| formula | case | theory | remark | molecular adsorption energy, E(surface + molecule) − E(surface) − E(molecule) [eV] |
|---|---|---|---|---|
| bare amorphous Al2O3 | bis(ethylcyclopentadienyl)ruthenium adsorbed on a full inhibitor layer of (dimethylamino)trimethylsilane (bound by SiMe3(NMe2) → SiC4H12N* + CH3*; 0.9 per nm²), 1.11 nm² cell | optB88-vdW//r2SCAN+rVV10 | not checked against measurements; one patch of a glass that a learned potential made | -1.53 |
| a-TiO2 with an OH site density of 4.1 sites/nm² | tricarbonyl(trimethylenemethane)ruthenium adsorbed on a full inhibitor layer of pyridine (bound by pyridine + H* → C5H6N*; 1.4 per nm²), less one molecule per cell,, supercell area of 1.46 nm² | ωB97M-V//r2SCAN+rVV10 | not checked against measurements; one patch of a glass that a learned potential made | -0.69 |
| clean Cu(111) surface | bis(ethylcyclopentadienyl)ruthenium adsorbed on a full inhibitor layer of aniline (bound by aniline → C6H6N* + ½ H2; 5.4 per nm²), less one molecule per cell,, supercell area of 1.48 nm² | rev-vdW-DF2//r2SCAN+rVV10 | not checked against measurements | -0.62 |
| clean W(110) surface | MoCl5 adsorbed on a full inhibitor layer of bis(dimethylamino)dimethylsilane (bound by SiMe2(NMe2)2 → SiC4H12N* + C2H6N*; 1.3 per nm²), supercell area of 1.48 nm² | optB88-vdW//r2SCAN+rVV10 | not checked against measurements; the adsorbed precursor is ionized, so this holds only at about one per cell | -1.85 |